DFT results

[Meep, on r²SCAN with the gap of HSE06] MgTa2S4 in Pnnm: WGP extinction ratio at 365 nm = 20.8 dB, WGP transmittance at 365 nm = 68 %
[Meep, on r²SCAN+rVV10 with the gap of HSE06] Sb₄Se₅S in P2₁: WGP extinction ratio at 365 nm = 39.3 dB, WGP transmittance at 365 nm = 58 %
[Meep, on r²SCAN] hexagonal niobium disilicide: WGP extinction ratio at 365 nm = 57.5 dB, WGP transmittance at 365 nm = 58 %
[Meep, on r²SCAN] W₂GeSi₃ in P4mm: WGP extinction ratio at 365 nm = 51.7 dB, WGP transmittance at 365 nm = 53 %
[Meep, on r²SCAN+rVV10] thorium technetium carbide (ThTc₃C) in Pm3̄m: WGP extinction ratio at 365 nm = 59.1 dB, WGP transmittance at 365 nm = 59 %
[Meep, on r²SCAN] W₂CuAl₅ intermetallic in P4̄m2: WGP extinction ratio at 365 nm = 52.5 dB, WGP transmittance at 365 nm = 57 %
[Meep, on r²SCAN+U with the gap of HSE06] 3R-RhCuO₂: WGP extinction ratio at 365 nm = 9.9 dB, WGP transmittance at 365 nm = 81 %
[Meep, on r²SCAN] Ru₄OsGa₅Al₅ intermetallic in I4: WGP extinction ratio at 365 nm = 60.8 dB, WGP transmittance at 365 nm = 58 %
[Meep, on r²SCAN+rVV10] manganese aluminum silicide (MnAlSi) in P4/nmm, gap: own, wavelength: 365, period: 100, width: 30, height: 150: WGP extinction ratio at 365 nm = 53.4 dB, WGP transmittance at 365 nm = 55 %
[Meep, on r²SCAN+rVV10 with the gap of HSE06] AlIn₇Li₄Ge₄Sb₄ in P2: WGP extinction ratio at 365 nm = 54.0 dB, WGP transmittance at 365 nm = 57 %
[Meep, on r²SCAN] TaAu intermetallic in P4/nmm: WGP extinction ratio at 365 nm = 33.8 dB, WGP transmittance at 365 nm = 65 %
[an index that was given by hand] tungsten rhenium boride (WReB) in Ima2, gap: HSE06, wavelength: 365, period: 100, width: 30, height: 150 (remark: with an index that was given by hand): WGP extinction ratio at 365 nm = 39.2 dB, WGP transmittance at 365 nm = 63 %, n (film, λ = 365 nm) = 3.28, k (film, λ = 365 nm) = 2.60